Simulation summary

Calculations on rutile GeO2 [P42/mnm] (+6.75% shear strain between [001] and [110]) with B3LYP yield a computed band gap of 3.62 eV. As measured, unstrained GeO2 (rutile, P42/mnm) has an optical gap of 5.35 eV (direct-allowed transition). With r²SCAN, we obtain for rhombohedral Ti2ZnN [No. 166] a computed band gap of 0.00 eV. Calculations on tetragonal BaAgPO4 [No. 82] with r2SCAN+D3(BJ) yield a computed band gap of 2.83 eV. With PBEsol, we obtain for Mo3WC4 [Cm] a computed band gap of 0.00 eV. With HSE06, we obtain for monoclinic ScAlTa2O8 [No. 10] a computed band gap of 3.83 eV. Calculations on rhombohedral In6GaP2As5 [No. 160] with r2SCAN0 yield a computed band gap of 1.16 eV. With HISS+SOC, we obtain for cubic SrPdCu4 [No. 216] a computed band gap of 0.00 eV. Calculations on rhombohedral SrNiF6 [No. 166] ((11-20) in-plane biaxial strain of -4.5%, no out-of-plane cell relaxation) with PBEsol yield a computed band gap of 1.31 eV. Calculations on RbLiZnS2 [C2/c] (+4.5% biaxial strain in the (100) plane, other dimensions held) with PBEsol yield a computed band gap of 2.30 eV. Calculations on trigonal Ti3S2Te4 [No. 156] (under an applied pressure of 2 GPa) with HISS yield a computed band gap of 0.00 eV. Calculations on rhombohedral Tl2Ga2S3Se [No. 160] with HSE06+D3(BJ) yield a computed band gap of 0.80 eV. With PBE0, we obtain for hexagonal CsCaCO3F [No. 187] a computed band gap of 6.93 eV.